* antipolar orthorhombic (Pbca) Hf0.5Zr0.5O2 with Ti on 6.25% of the cation sites, clamped to the polar phase's (111) plane at +2% biaxial strain, in its own lowest orientation, one quasi-random Hf15Zr15Ti2O64 cell: r2SCAN+rVV10 volume per cation site 33.81 Å^3, (σ_xx + σ_yy)/2 with z along the plane normal, tensile positive 8.5 GPa
* w-ZnO:Mg with Mg at 50% of cation sites, (0001) film at +2% biaxial strain, one quasi-random Zn24Mg24O48 cell, lowest unconstrained path found for polarization reversal in 48 formula units: r2SCAN+rVV10 V/N_cation at the transition state 23.56 Å^3, c/a ratio at the saddle point 1.497, calculated electronic band gap (at the transition state) 2.49 eV
* polar orthorhombic (Pca21) ZrO2 with Mg on 9.38% of the cation sites and compensating vacancies on 4.69% of the O sites, stress-free, one quasi-random Zr29Mg3O61 cell, lowest unconstrained path found for polarization reversal in 32 formula units: r2SCAN+rVV10 (remark: a more distorted form of the stress-free polar phase is lower) V/N_cation at the transition state 33.62 Å^3, calculated electronic band gap (at the transition state) 4.01 eV
* polar orthorhombic (Pca21) Hf0.5Zr0.5O2 with Y on 6.25% of the cation sites and compensating vacancies on 1.56% of the O sites, (111) film at -3% biaxial strain, one quasi-random Hf15Zr15Y2O63 cell, uniform polarization reversal with the polar and spacer layers swapping roles: r2SCAN+rVV10 V/N_cation at the transition state 33.10 Å^3, calculated electronic band gap (at the transition state) 4.01 eV